First-principles data

r2SCAN+rVV10 gives tetragonal HfO2(101) with a wurtz-stannite Cu2CdSiSe4(110) overlayer a work of separation of 0.460 J m-2, a minimum interfacial distance of 2.26 Å and a potential step due to the interface dipole of 0.0923 eV. r2SCAN+rVV10 predicts that trigonal BiPO4(10-10) with a chalcopyrite AgGaTe2(101) overlayer has a minimum interfacial distance of 1.92 Å. r2SCAN+rVV10 with HSE06 band edges gives Fm-3m SrF2(111) on P63/mmc MoTe2(0001) a valence band lineup (SrF2 measured from MoTe2) of -4.47 eV and a conduction band lineup (SrF2 measured from MoTe2) of 3.39 eV. r2SCAN+rVV10 gives cubic Bi4Si3O12(110) with an orthorhombic TiSi(110) overlayer a minimum interfacial distance of 1.91 Å and a potential step due to the interface dipole of 0.511 eV. r2SCAN+rVV10 predicts that orthorhombic CuSbS2(001) with a cubic Xe(100) overlayer has a work of separation of 0.154 J m-2, a minimum interfacial distance of 3.70 Å and a potential step due to the interface dipole of 0.00176 eV. r2SCAN+rVV10 gives orthorhombic Sr2Si(001) with a cubic MgSe(100) overlayer a work of separation of 0.804 J m-2, a minimum interfacial distance of 2.56 Å and a potential step due to the interface dipole of 0.577 eV. HSE06 + spin-orbit coupling predicts that In0.6875Ga0.3125As0.875Sb0.125/GaSb on GaSb(001) has a conduction band lineup (GaSb measured from In0.6875Ga0.3125As0.875Sb0.125) of 0.834 eV, a valence band lineup (In0.6875Ga0.3125As0.875Sb0.125 measured from GaSb) of -0.369 eV, a calculated band gap of In0.6875Ga0.3125As0.875Sb0.125 of 0.124 eV and a calculated band gap of GaSb of 0.589 eV. r2SCAN+rVV10 gives tetragonal MgF2(100) with a cubic SrZrO3(100) overlayer a work of separation of 1.01 J m-2, a minimum interfacial distance of 2.02 Å and a potential step due to the interface dipole of -2.41 eV. r2SCAN+rVV10 gives trigonal GeO2(10-10) with a bcc Nb(110) overlayer a minimum interfacial distance of 2.12 Å and a potential step due to the interface dipole of -0.792 eV. r2SCAN+rVV10 predicts that Au(111) on a SiO2(110) (rutile structure) substrate (remark: this method failed a lab check: a work of adhesion's change between two substrates) has a work of separation of 0.600 J m-2, a work of adhesion (capped at twice the metal surface energy) of 0.599 J m-2 and an equilibrium wetting angle θ_eq of 121 deg. Experimentally, Au on SiO2 has a work of adhesion of 0.246 J/m² (1373 K, liquid metal, in high vacuum, sessile drop). r2SCAN+rVV10 gives fluorite-type PtIn2(110) with a tetragonal Nb3B2(110) overlayer a work of separation of 3.32 J m-2, a minimum interfacial distance of 2.71 Å and a contact potential difference V_CPD of 0.292 eV. r2SCAN+rVV10 predicts that P63/mmc MoS2(0001) on C2/m Lu2Si2O7(110) has a work of separation of 0.346 J m-2, a minimum interfacial distance of 2.84 Å and a potential step due to the interface dipole of -0.126 eV.